Calculated properties

| Compound | Space group | expt. | Method | Result |
|---|---|---|---|---|
| N24Si17V | Pm | - | r2SCAN | crystallographic density D_x 3.24 g cm⁻³; formation energy with respect to competing phases 33 meV per atom; cohesive energy 5.98 eV atom⁻¹ |
| Lu3Pt4 | R-3 | - | r2SCAN | crystallographic density D_x 16.04 g cm⁻³; formation energy with respect to competing phases -5 meV per atom; cohesive energy 6.43 eV atom⁻¹; N(E_F) 0.33 per eV per atom |
| thulium gallium garnet (Ga5O12Tm3) | - | - | HSE06+D3 | crystallographic density D_x 7.87 g cm⁻³; formation energy with respect to competing phases -33 meV per atom |
| CaCrO6Te | P-31c | - | r2SCAN+rVV10 | crystallographic density D_x 4.71 g cm⁻³; formation energy with respect to competing phases 17 meV per atom; cohesive energy 4.94 eV atom⁻¹ |
| ilmenite CdO3Sn | - | CdO3Sn (perovskite type, Pnma): density 7.615 g/cm³ (X-ray cell volume) | r2SCAN+rVV10 | crystallographic density D_x 7.19 g cm⁻³; formation energy with respect to competing phases 7 meV per atom; cohesive energy 4.34 eV atom⁻¹ |
| Ga5Ru6W | Cmmm | - | r2SCAN | crystallographic density D_x 11.51 g cm⁻³; formation energy with respect to competing phases -26 meV per atom; cohesive energy 5.36 eV atom⁻¹; N(E_F) 0.46 per eV per atom |
| CrCuO4 | Cmcm | - | PBEsol | crystallographic density D_x 4.32 g cm⁻³; N(E_F) 0.43 per eV per atom |
| Ga4Ni3Sr3 | R3m | - | r2SCAN | crystallographic density D_x 5.60 g cm⁻³; formation energy with respect to competing phases -23 meV per atom; cohesive energy 3.53 eV atom⁻¹; N(E_F) 0.25 per eV per atom |
| Sc2Hf3N4 | P-3m1 | - | r2SCAN | crystallographic density D_x 9.67 g cm⁻³; cohesive energy 6.91 eV atom⁻¹; N(E_F) 0.315 per eV per atom |
| Hg12Mg3RuS16 | I-43m | - | r2SCANh | crystallographic density D_x 6.44 g cm⁻³; formation energy with respect to competing phases 114 meV per atom |
| CaCu5-type Cu5Y | P6/mmm | - | r2SCAN | crystallographic density D_x 7.75 g cm⁻³; formation energy with respect to competing phases -34 meV per atom; cohesive energy 4.13 eV atom⁻¹; N(E_F) 0.47 per eV per atom |
| ScZr2In | I4/mmm | - | PBEsol | crystallographic density D_x 6.57 g cm⁻³; formation energy with respect to competing phases 24 meV per atom; N(E_F) 1.21 per eV per atom |
| MgTe4Zn3 | Pmn21 | - | r2SCAN+rVV10 | crystallographic density D_x 5.16 g cm⁻³; formation energy with respect to competing phases 17 meV per atom; cohesive energy 2.75 eV atom⁻¹ |
| Ge26SrTe27 | Fm-3m | - | HSEsol | crystallographic density D_x 6.40 g cm⁻³; formation energy with respect to competing phases 46 meV per atom |
| Cr3Si | Pm-3n | density 6430 kg/m³ (A15) | PBEsol | crystallographic density D_x 6.87 g cm⁻³; formation energy with respect to competing phases -155 meV per atom; N(E_F) 0.65 per eV per atom |
| Na2O7W2 | Cmc21 | - | r2SCAN | crystallographic density D_x 6.32 g cm⁻³; formation energy with respect to competing phases 9 meV per atom; cohesive energy 5.78 eV atom⁻¹ |